Simulation summary

clean (110)-oriented In₀.₅Ga₀.₅As surface, Si atom (in Cl5Si2; bonded to 2 Cl and Si, and to As of the surface) of reacted Si2Cl6 (split into Cl5Si2 (on As) and Cl (on Ga)), surface concentration Γ = 0.69 nm⁻² by r2SCAN ΔSCF on r2SCAN+rVV10 geometries (remark: not checked against measurements; the alloy is an ordered stand-in; other products may be lower) -> core-level Si 2p3/2 binding-energy shift (relative to Si bonded to 3 Cl and Si in gaseous Si2Cl6) -2.30 eV, initial-state part of the Si 2p3/2 shift (relative to Si bonded to 3 Cl and Si in gaseous Si2Cl6) -0.34 eV, final-state (screening) part of the Si 2p3/2 shift (relative to Si bonded to 3 Cl and Si in gaseous Si2Cl6) -1.96 eV
rutile titanium dioxide, cobalt incorporated on the titanium sublattice (CoTi), charge -1, spin 2, about D2h symmetry, nucleus: Ti with 6 O at 1.94 to 1.99 Å, 3.55 Å from the atom with the most spin, mean of 4 alike by PBEsol on HSE06 geometries (remark: hardly checked against measurements for such a metal; the ground state is unsure) -> isotropic ⁴⁷Ti hyperfine coupling a 0.05 MHz, axial ⁴⁷Ti hyperfine coupling b (A∥ = a + 2b) -0.22 MHz
clean Cu(111), C atom (bonded to O and Ni, and to Cu of the surface; one of 3 alike) of intact adsorbed Ni(CO)4, surface concentration Γ = 1.14 nm⁻² by RPBE ΔSCF on r2SCAN+rVV10 geometries (remark: its lab check passed, but had no case like this) -> core-level C 1s binding energy (from the Fermi level, calibrated to one measured line) 285.87 eV
orthorhombic antimony selenide (Pnma, #62), zirconium incorporated on the antimony sublattice (ZrSb), Wyckoff 4c, CN = 5 (Se), d_avg = 2.84 Å by r2SCAN+rVV10 with HSE06 band edges (remark: less sure for a partly filled d or f shell; this method missed its lab check) -> transition level above valence band (+1/-1) 1.11 eV, transition level below conduction band (+1/-1) 0.30 eV
RuAl(110)/SiO₂(0001) coincidence interface (α-quartz, O-terminated), Mn on Al site, solute in place of Al, 0.5 Å away from the interface plane, areal density one solute per 1.26 nm², 10:6 cell matching, rotation angle 0°, SiO₂ in-plane strains of 1.1% and -1% by r2SCAN meta-GGA (remark: not checked against measurements; an idealized interface, with no sites tried inside the SiO2; the partner has distorted; the host has moments that may be an artifact; the interface was relaxed in a higher electronic state) -> segregation energy from a substitutional site in bulk RuAl (negative if bound) -0.25 eV
heavily doped GaAs (F-43m) with 3.12% substitution of Ga by Ca ([Ca] = 6.9×10²⁰ cm⁻³), neutral dopants in a periodic supercell, undoped r2SCAN lattice parameters, without SOC by HSE06 on r2SCAN geometries (remark: not checked against measurements) -> band velocity relative to the undoped band's (corrected for the array's band folding, at the Fermi surface) 0.77, spectral weight kept by the unfolded band (at the Fermi surface) 73 %, share of the band on Ca (at the Fermi surface) 3.4 %, share of the band on the replaced atom before doping (at the Fermi surface) 0.9 %
wurtzite ZnO (P63mc), Ru on Zn's site, charge 0, spin 2, about Cs symmetry, nucleus: O with 4 Zn at 1.96 to 1.98 Å, 5.0 Å from the atom with the most spin, mean of 4 alike by r2SCAN on HSE06 geometries (remark: in a test radical the isotropic part was over 25% off the all-electron value) -> isotropic ¹⁷O hyperfine coupling a -1.09 MHz, axial ¹⁷O hyperfine coupling b (A∥ = a + 2b) -0.17 MHz
aqueous conversion of [Sn(H2PO4)2(H2O)] (distorted trigonal pyramidal, singlet, ligand bound by 2 phosphoryl O, protonated at phosphoryl O ×4) to [Sn(H2PO4)2(H2O)2] (seesaw, singlet, ligand bound by 2 phosphoryl O, protonated at phosphoryl O ×4), balanced by liquid water; ligand, in any protonation state: phosphate by ωB97M-V/SMD//B3LYP-D4 with no outer waters (remark: not checked against measurements) -> standard Gibbs energy change at 25 °C 10.1 kJ/mol